Simulation summary

With r2SCAN+rVV10, we obtain for the reaction Hf(NMe2)4 → HfC8H24N4(H)* (in which the surface's O-H bond parts, with what it took from the surface in brackets; Hf(NMe2)4 = tetrakis(dimethylamido)hafnium) at a full inhibitor layer of chlorotrimethylsilane (bound by SiMe3Cl + H* → SiC3H9* + HCl; 2.5 per nm²) on amorphous HfO₂ film surface with an areal OH density of 6.7/nm² (surface cell area 1.19 nm²) (remark: one patch of a glass that a learned potential made) a N–H distance of the forming or breaking bond in the activated complex of 1.32 Å and an O–H distance of the forming or breaking bond in the activated complex of 1.21 Å. With r2SCAN+rVV10, we obtain for the reaction Hf(NMe2)4 → HfC8H24N4(H2)* (in which the surface's O-H bond parts, with what it took from the surface in brackets; Hf(NMe2)4 = tetrakis(dimethylamido)hafnium) at a full inhibitor layer of acetic acid (bound by AcOH + OH* → C2H3O2* + H2O; 3.4 per nm²), less one molecule per cell, on amorphous WO3 with 4.1 OH per nm² (a model of tungsten's native oxide) (1.46 nm² cell) (remark: one patch of a glass that a learned potential made) a shorter reacting N-H distance at the transition state of 1.91 Å, a transition-state N-H distance of the reacting pairs, longer of the two of 3.39 Å, a shorter reacting O-H distance at the transition state of 0.98 Å and a transition-state O-H distance of the reacting pairs, longer of the two of 1.01 Å.